{"compound": "MoHfP(10-10)", "space_group": "P-62m, #189", "system": "12.0 Å thick film", "method": "GGA-PBEsol", "computed band gap [eV]": 0.00}